Computed values

the reaction Hf(N(CH3)2)3N* → Hf(N(CH3)2)3* + N* on Hf/N-terminated HfN(100) was studied in harmonic transition-state theory on r2SCAN+rVV10//rev-vdW-DF2 (remark: the same calculation in rev-vdW-DF2 missed its lab check on barriers; the program warned about an electronic state), where its log10 of the forward rate constant in s⁻¹ (200 °C) equals -19.7, its log10 of the forward rate constant in s⁻¹ (300 °C) equals -14.1, its log10 of the forward rate constant in s⁻¹ (400 °C) equals -10.2 and its log10 of the backward rate constant in s⁻¹ (300 °C, per site at unit coverages) equals 8.7. Within r2SCAN+rVV10, trimethyl(pyrrolidino)silane adsorbed on α-cristobalite SiO2(101) with 2.4 OSiMe3 and 2.4 OH per nm² (associative (non-dissociative) adsorption at 0.61 nm⁻²) (remark: distant slab atoms move, so it may depend on the cell's size; one of several forms of this termination) is found to have a net Bader charge on the adsorbate of 0.00 e and a vacuum level shift on adsorption of 0.13 eV. the gas-phase dissociation GaMe2Et → GaMe2 + C2H5 was studied in r2SCAN-D4//ωB97X-D3(BJ) (remark: not checked against measurements), where its bond dissociation energy at 0 K equals 2.74 eV. A Mn substitutional on In (Mn_In) in c-In2O3 (charge 0, spin 2, on the In site with 6 O at a mean 2.19 Å, about C2 symmetry, nucleus: In with 6 O at 2.16 to 2.24 Å, 3.75 Å from the atom with the most spin, mean of 2 alike) was studied in PBEsol on HSE06 geometries, where its quadrupole coupling eQVzz/h of ¹¹⁵In equals 154 MHz and its net spin on the atom (in its Voronoi cell) equals 0.004 electrons. Within r2SCAN+rVV10 on rev-vdW-DF2 geometries, an ordered monolayer of the phosphonic acid C10H6F17O3P (R-PO(OH)2 → RPO3H* + ½ H2, R = 1H,1H,2H,2H-perfluorodecyl) on clean copper (100) surface (remark: this kind of calculation missed its lab check) is found to have a packing density with the lowest energy per molecule (out of 2.25, 2.63 and 3.16) of 2.63 molecules/nm². Within ωB97X-D3(BJ), gaseous MoF4Cl⁻ (triplet, anion of: chlorotetrafluoromolybdenum) is found to have a highest Hirshfeld spin population on one F atom of 0.10 and a Hirshfeld spin population on the Cl atom of 0.09. An O atom (neighbours Ga at 1.85 Å (which has 4 O), Zn at 1.96 Å (4 O), In at 2.04 Å (5 O)) in low-density amorphous InGaZnO4 (4.75 g/cm³) (pristine, quenched model 4, 1 eV broadening, energies calibrated against the measured ZnO peak) was studied in LAK with a full core hole on r2SCAN geometries (remark: such values missed their lab check; a learned potential made the glass), where its onset of the O K-edge absorption (where the cross-section reaches 0.25 Mb) equals 531.47 eV, its centroid of the O K-edge absorption (over 528 to 548 eV) equals 538.34 eV and its peak energy of the O K-edge absorption (the only peak) equals 534.9 eV. Hf_Si-V_Si pair in tetragonal Hf2Si in I4/mcm, No. 140 was studied in DFT (r2SCAN) (remark: this method missed its lab check on diffusion in compounds), where its effective formation energy (stoichiometric crystal at 300 °C) equals 5.74 eV. hexagonal NbRh3 in P6_3/mmc, No. 194 ((11-20) single crystal, in-plane transport perpendicular to [0001], fully diffuse surface scattering (p = 0)) was studied in r2SCAN + a Boltzmann size-effect model (remark: not checked against measurements; its bulk resistivity comes from a calculation that missed its lab check), where its thin-film resistivity at 295 K (5 nm thick) equals 21.2 μΩ cm, its thin-film resistivity at 295 K (10 nm thick) equals 16.5 μΩ cm and its thin-film resistivity at 295 K (20 nm thick) equals 13.8 μΩ cm. H3PO4-promoted Si–N hydrolysis of the silicon nitride model cluster Si(NH2)F2-N(SiH3)2 in water (3 added explicit waters, c(etchant) = 1 mol/L, along the associative path) was studied in ωB97M-V/SMD//B3LYP-D4 (remark: this method missed its lab check; the change with temperature is unreliable; probably overstates the barrier, as another protonated group would leave first; ωB97M-V's Si-N barriers are far below those from measured etch rates), where its Gibbs energy barrier at 80 °C (largest rise from the reactants or any minimum reached first, even off the path) equals 64.6 kJ/mol, its log10 of the Eyring rate per bond in s⁻¹ (80 °C, 1 mol/L of etchant) equals 3.3, its Gibbs energy barrier at 160 °C (largest rise from the reactants or any minimum reached first, even off the path) equals 69.0 kJ/mol and its log10 of the Eyring rate per bond in s⁻¹ (160 °C, 1 mol/L of etchant) equals 4.6. Within DD-PBE0, O_i defect in amorphous In-Zn oxide, cation ratio In:Zn = 5:1 (averaged across sites) (remark: a learned potential made the glass; not checked against measurements, and a related check on crystals missed) is found to have a transition level below conduction band (0/-2) of 0.70 eV and a transition level above valence band (0/-2) of 1.80 eV. Measurements on Si (Fd-3m) find a defect level above the valence band of 0.31 eV (for Ag, donor), a defect level below the conduction band of 0.79 eV (for Ag, donor), a defect level above the valence band of 0.34 eV (for Ag, 300 K, acceptor) and a defect level below the conduction band of 0.54 eV (for Ag, acceptor, substitutional). Within DD-RSH-CAM, a substitutional Ag atom (Ag_Si) in diamond cubic Si in Fd-3m, No. 227 (remark: less sure for a partly filled d or f shell) is found to have a transition level above valence band (+1/0) of 0.39 eV, a transition level below conduction band (+1/0) of 0.70 eV, a transition level above valence band (0/-1) of 0.78 eV and a transition level below conduction band (0/-1) of 0.30 eV.